formula; space group; case; theory; remark; result
Ge(100)-(2×1):H,SH (one of each per dimer, SH at the same end of every dimer in a row); -; "band of the Mo-Cl stretch of Cl bonded to Mo (mixed with the skeletal bend at Mo bonded to Cl, two O and S; one mode per cell) at the reacting site after the step S-H* + MoO2Cl2 → S-MoO2Cl* + HCl, cell area 1.3 nm²"; rev-vdW-DF2; the product may have lower forms; harmonic wavenumber 403 cm^-1
Ru2Al3; I4/mmm; Na migration by the vacancy mechanism, on Ru's site, paired with a vacancy of Ru; PBEsol on r²SCAN geometries; "not checked against measurements; an upper bound; activation energies built on it missed their lab check"; "barrier to migration parallel to the (001) plane 3.42 eV; upper bound on the 3D migration barrier 6.72 eV; highest transition-state energy among the impurity hops, referenced to the ground-state impurity–vacancy complex 1.67 eV"
gaseous In((CH3)3CNH)(CH3)2; -; -; ωB97X-D3(BJ); -; μ_tot 0.31 D
amorphous In-Ga-Zn oxide (In:Ga:Zn = 3:1:1); -; O atom (bonded to 3 In and 1 Zn at 1.95 to 2.28 Å), defect-free, quenched sample 6; HSE06 on r²SCAN geometries; "such values missed their lab check; a learned potential made the glass"; ¹⁷O quadrupole coupling C_Q (eQV_zz/h) 2.35 MHz
oxygen vacancy (V_O) close to the interface of arsenic-terminated GaAs(001) with Al2O3; -; 2.2 Å into the amorphous Al2O3 from interface 1, the upper As-terminated (001) face of GaAs against Al2O3, total charge +1, reaction: H in the O vacancy → the vacancy + H on a nearby anion; r²SCAN + harmonic transition-state theory; "one path at one site in one model; more than one step, with one saddle converged; only H's modes are counted; no tunnelling; not checked against measurements"; "forward H/D kinetic isotope effect at 125 °C 2.0; forward H/D kinetic isotope effect at 400 °C 1.6; factor by which the reverse reaction is faster with hydrogen than with deuterium at 125 °C 4.9; factor by which the reverse reaction is faster with hydrogen than with deuterium at 400 °C 2.7"
gas-phase dissociative electron attachment e⁻ + V(NtBu)F3 → V(NtBu)F2⁻ + F; -; -; PBE0-D3(BJ)//ωB97X-D3(BJ); not checked against measurements; minimum energy thermochemically required for the reaction at 0 K 3.19 eV
amorphous In-Ga-Zn oxide (In:Ga:Zn = 4:1:1); -; "O atom (neighbours Ga at 1.82 Å (which has 4 O), In at 2.08 Å (5 O), In at 2.11 Å (4 O); 2.57 Å from the defect) at an O vacancy (charge 0; the missing O was bonded to 2 In and 1 Ga; nearest metals In at 1.3 Å, In at 1.9 Å, Ga at 2.6 Å, Zn at 3.1 Å and In at 3.9 Å)"; r²SCAN with half a core hole; "such values missed their lab check; a learned potential made the glass"; "shift in the O K-edge absorption threshold with respect to the same atom without the defect -0.16 eV; shift of the intensity-weighted mean energy of the O K-edge absorption vs. the same atom with the defect absent -0.33 eV"
gaseous Ta(NMe2)5; -; name: pentakis(dimethylamido)tantalum (PDMAT); G0W0@ωB97X-D3(BJ)//ωB97X-D3(BJ); not checked against measurements; "binding energy of occupied level 13, counted from the highest, with levels of like energy grouped 14.6 eV; binding energy of occupied level 14, counted from the highest, with levels of like energy grouped 15.1 eV; binding energy of occupied level 15, counted from the highest, with levels of like energy grouped 15.5 eV; binding energy of occupied level 16, counted from the highest, with levels of like energy grouped 16.0 eV; binding energy of occupied level 17, counted from the highest, with levels of like energy grouped 19.5 eV; binding energy of occupied level 18, counted from the highest, with levels of like energy grouped 19.9 eV"
zinc blende gallium(III) arsenide; -; platinum atom occupying a gallium lattice site, lowest-energy configuration for each charge state; HSE06; "the spin is unsure; it may have changed its form"; (+1/0) charge transition level above the VBM at +1% strain under uniaxial stress along [110], most favorable defect orientation 0.245 eV
amorphous In-Ga mixed oxide with a molar In-to-Ga ratio of 1:2; -; "O atom (bonded to 1 In and 2 Ga; 2.43 Å from the defect) at interstitial H (charge -1; as a hydroxyl; nearest metals Ga at 2.4 Å, Ga at 2.6 Å, In at 2.7 Å, Ga at 2.9 Å and In at 2.9 Å)"; HSE06 on r²SCAN geometries; "such values missed their lab check; a learned potential made the glass; metals trap two of the electrons, and in HSE06 such forms are almost never as stable as charge +1; includes a lasting rearrangement of the glass"; ¹⁷O quadrupole coupling C_Q (eQV_zz/h) 4.46 MHz
amorphous In-Ga oxide (In:Ga = 3:1); -; "H atom (of a hydroxyl; nearest O at 0.972 and 2.05 Å; its O has In at 2.19 Å (which has 5 O), In at 2.21 Å (6 O)) at interstitial H (charge +1; as a hydroxyl; nearest metals In at 2.4 Å, In at 2.6 Å, Ga at 2.8 Å, In at 2.8 Å and In at 3.0 Å)"; HSE06 on r²SCAN geometries; "such values missed their lab check, which had only other elements; a learned potential made the glass; includes a lasting rearrangement of the glass"; "C_Q (e²qQ/h) of ²H 0.280 MHz; EFG tensor asymmetry 0.04"
hafnium diboride (HfB2); P6/mmm, hexagonal; yttrium atom occupying a hafnium lattice site; RPBE on r²SCAN geometries; "not checked against measurements; may not be converged with the cell's size"; heat of solution of yttrium (references: bulk Y and bulk Hf) 1.18 eV
monoclinic hafnium dioxide; P2_1/c, monoclinic; pair made of a strontium atom occupying a hafnium lattice site and a barium atom occupying a hafnium lattice site, lowest-energy configuration for each charge state; HSE06; "the pair may not be bound; not checked against measurements"; "formation energy change ΔE_form at the VBM for defect charge -4 and a -1.5% hydrostatic change in cell volume 399 meV; formation energy change ΔE_form at the VBM for defect charge -4 and a +1.5% hydrostatic change in cell volume -422 meV; E_form(ε_biax = -2%) − E_form(ε_biax = 0), (001) plane, q = -4, EF = EV 1615 meV; E_form(ε_biax = +2%) − E_form(ε_biax = 0), (001) plane, q = -4, EF = EV -1412 meV; ΔE^f (q = -4, EF = Ev, σ ∥ [100], ε = -1%) 208 meV; ΔE^f (q = -4, EF = Ev, σ ∥ [100], ε = +1%) -231 meV"
addition reaction WO2Cl2 + GeH4 → W(GeH3O)(OH)Cl2 in the gas phase; -; -; PW6B95-D3(BJ)//ωB97X-D3(BJ); "not checked against measurements; strong spin-orbit coupling is left out"; activation enthalpy ΔH‡ at 298 K for the singlet pathway from isolated reactants 200.5 kJ mol⁻¹
V_Ge near the interface of HfO2/SiO2 on Si0.75Ge0.25(001) strained to Si; -; 1.7 Å into the Si0.75Ge0.25 from interface 4, the lower (001) face of Si0.75Ge0.25 against SiO2, at a site bonded to 4 Si, Fermi level at the VBM of Si0.75Ge0.25, against Ge; HSE06; "one site in one model; the defect moves or rebonds away from this site; not checked against measurements"; "defect formation energy in charge state +1 2.11 eV; defect formation energy in charge state -2 3.54 eV"
bare (0001) surface of hexagonal La2O3; -; ligand transfer O* + Hacac → O-H* + acac*, which hands acac to a top La atom (originally bonded to 6 O), 1.20 nm² surface cell; r²SCAN+rVV10; not checked against measurements; "activation energy from the adsorbed state 0.04 eV; relative energy of the transition state, with the separated reactants as zero -1.05 eV; reverse barrier 0.80 eV; overall activation barrier (maximum energy increase from any state to a subsequent one) 0.04 eV"
pristine Ru(0001); -; "C atom (bonded to 3 H and C; one of 4 alike) of intact adsorbed Hf(OEt)4, surface concentration Γ = 0.63 nm⁻²"; PBEsol ΔSCF on r²SCAN+rVV10 geometries; its lab check passed, but had no case like this; C 1s binding energy (referenced to the Fermi level, calibrated to one measured line) 284.29 eV
α-stannous oxide; -; pair made of interstitial hydrogen and the oxygen vacancy, q = +1; r²SCAN; the H fills the vacancy; "average Bader charge of 4 Sn atoms 2.3 Å from the defect center 1.25 e; average Bader charge of 4 O atoms 2.6 Å from the defect center -1.31 e; average Bader charge of 4 O atoms 3.8 Å from the defect center -1.31 e; average Bader charge of 3 Sn atoms 4.3 Å from the defect center 1.32 e"
amorphous InGaZnO4; -; reaction Ga-O + NH3 → Ga-NH2 + H-O of one molecule with one Ga-O bond, at one 1.91 Å bond picked for a low transition state, with the attacked Ga bonded to 5 O, and the leaving O to 2 Ga and 1 In at angles of 104° and 105° to the bond; transition-state theory on r²SCAN+rVV10; "not checked against measurements; a learned potential made the glass; other bonds change too; the search is unsure in glasses with a metal; includes the molecule's move from another atom, where it may react more easily; rough, as the saddle's unstable mode wasn't resolved; no tunnelling or back reaction"; "decadic logarithm of the rate coefficient in s⁻¹ for a molecule in the site neighbouring the bond at 400 °C 5.4; decadic logarithm of the rate coefficient in s⁻¹ for a molecule in the site neighbouring the bond at 900 °C 8.7"
bare AlN(10-10); -; "C atom (in C5H16NSi2; bonded to 3 H and Si; one of 5 alike) of reacted SiMe3(NHSiMe3) (split into C5H16NSi2 (on Al and N) and CH3 (on Al)), coverage 0.59 per nm²"; r²SCAN ΔSCF on r²SCAN+rVV10 geometries; "not checked against measurements; other products may be lower"; "core-level C 1s binding-energy shift (relative to C bonded to 3 H and Si in gaseous SiMe3(NHSiMe3)) -0.46 eV; initial-state part of the C 1s shift (relative to C bonded to 3 H and Si in gaseous SiMe3(NHSiMe3)) 0.69 eV; final-state (screening) part of the C 1s shift (relative to C bonded to 3 H and Si in gaseous SiMe3(NHSiMe3)) -1.15 eV"
single Sn adatom at an A step (with a square microfacet) of Zn(0001); -; -; r²SCAN+rVV10; -; "d(Zn)_min at the bottom of the step 2.76 Å; adatom Bader charge at the step's foot 0.08 e; unsigned Hirshfeld atomic spin moment at the foot of the step 0.00 Bohr magnetons"
sapphire (aluminium oxide); -; osmium atom occupying an aluminum lattice site, charge -2, spin 1/2, about C1 symmetry, nucleus: O with 4 Al at 1.84 to 2.01 Å, 3.2 Å from the atom with the most spin; DD-PBE0 on HSE06 geometries; this charge is never the stable one; "¹⁷O hyperfine coupling (Axx + Ayy + Azz)/3 -6.03 MHz; electron–nuclear dipolar coupling constant T for ¹⁷O (A∥ = A_iso + 2T) -0.78 MHz; CQ(¹⁷O) 2.05 MHz; ∫(ρ↑ − ρ↓) dV over the atom's Voronoi cell 0.006 electrons"
reaction SiI3CH3* → CH3* + SiI3* on Mo/Si-terminated tetragonal MoSi2(110); -; -; r²SCAN+rVV10//rev-vdW-DF2; not checked against measurements; reaction energy E_rxn, non-interacting separate adsorbates 0.38 eV
α-cristobalite SiO2(101) surface with 4.9 single silanol groups/nm²; -; "reaction O-Si(OEt)3* + H2O2 → O-Si(OEt)2(OOH)* + EtOH (co-reactant's ligand exchange; following O-H* + Si(OEt)4 → O-Si(OEt)3* + EtOH; the grafted Si is bonded to one O of the surface), 1.63 nm² supercell"; r²SCAN+rVV10; -; Δμz per cell (z outward, surface after the step minus surface before, any gaseous product removed) 0.03 e Å
the reaction C2H6* → C2H5* + H* on Si/Ti-terminated C54-TiSi2(131) (axes a < b < c); -; -; harmonic transition-state theory on optB88-vdW//rev-vdW-DF2; "the same calculation in rev-vdW-DF2 missed its lab check on barriers; the barrier may be too low, as DFT didn't follow the whole path"; "log10(kf/s⁻¹) at 200 °C 3.4; log10(kf/s⁻¹) at 300 °C 4.8; log10(kf/s⁻¹) at 400 °C 5.8; log10 of the reverse reaction rate per site in s⁻¹ at unit coverages and 300 °C 7.8; log10 of the reactive sticking probability at 300 °C -5.1"
an N dangling bond (backed by two Si and one Ga) near the interface of Si3N4 on the polar faces of GaN; -; 1.3 Å into the amorphous Si3N4 from interface 1, the Ga face, (0001), of GaN against Si3N4; HSE06; "one site in one model; the carrier is trapped on other atoms nearby; involves a charge at which the stack's own anions bond to each other; this method missed its lab check"; effective Hubbard correlation energy U of the defect at charge 0 0.06 eV
S-on-O substitution near the interface between an amorphous HfO2 overlayer and a MoS2 monolayer; -; at a depth of 1.2 Å in amorphous HfO2 from interface 1, 3-fold coordinated by Hf; TASK; "one site in one model; a metastable level in HSE06; includes a wider rearrangement of the stack; the same calculation in HSE06 missed its lab check"; thermodynamic charge transition level ε(+2/+1) relative to the valence band maximum of monolayer MoS2 0.82 eV
amorphous 3:2:1 indium-gallium-zinc oxide; -; "O atom (bonded to 3 In and 1 Ga; to 2 In and 1 Ga without the defect; 2.60 Å from the defect) at an O vacancy holding one H (charge -1; as H on metal; the missing O was bonded to 2 In and 1 Ga; nearest metals Ga at 1.7 Å, In at 1.8 Å, In at 2.2 Å, Ga at 3.1 Å and Ga at 3.4 Å)"; HSE06 on r²SCAN geometries; "such values missed their lab check; a learned potential made the glass; it may ionize in a larger cell; metals trap two of the electrons, and in HSE06 such forms are almost never as stable as charge +1"; ¹⁷O quadrupole coupling C_Q (eQV_zz/h) 3.71 MHz
tetragonal strontium titanium oxide; -; pair made of the oxygen vacancy and an aluminum atom occupying a titanium lattice site, charge +2, spin 1/2, on the O site with 4 Sr and 2 Ti at a mean 2.49 Å, about C1 symmetry, nucleus: Al with 5 O at 1.78 to 1.85 Å, part of the defect, 1.84 Å from the atom with the most spin; DD-PBE0 on HSE06 geometries; some of the distortion may be the host's own; "quadrupole coupling constant CQ(²⁷Al) 5.43 MHz; ∫(ρ↑ − ρ↓) dV over the atom's Voronoi cell -0.013 electrons"
reaction Sc(cyclo[C(CH2)CHCHCHCH])(MeCp)2* → Sc(MeCp)2* + cyclo[C(CH2)CHCHCHCH]* on Sc/Si-terminated ScSi(010) (axes c < a < b); -; -; optB88-vdW//rev-vdW-DF2; "the same calculation in rev-vdW-DF2 missed its lab check; an adsorbate's ring lies on the surface, and has nearly left its metal"; barrier height from the adsorbed reactant to the transition state 0.48 eV
Hf0.5Zr0.5O2(100) thin-film capacitor (tetragonal P42/nmc phase, Pt(110) electrodes, short-circuited); -; 8 cation planes thick, ordered alloy, clamped to the polar phase's lattice, pseudocubic indices, fourfold axis in the plane along the polar phase's long axis, fcc Pt strained to fit the film, abrupt single-domain model, at the wider of its two interfaces; r²SCAN+rVV10; "not checked against measurements; the electrode is strained by up to 5.7%; an electrode reconstructed; the film reconstructed here"; "vertical distance between the outermost film cations and the electrode's surface plane 2.60 Å; buckling of the interfacial electrode plane 0.73 Å; Bader charge per unit area of the electrode half nearer the interface -0.54 e/nm²; average Bader charge per O atom in the film's outermost O layer -1.14 e; max. height of film O above the film's terminating cation layer 1.10 Å"
AuAl2; Fm-3m; Os migration by the vacancy mechanism, on Al's site, paired with a vacancy of Al; RPBE on r²SCAN geometries; not checked against measurements; solute–vacancy binding energy (positive = attractive) 1.84 eV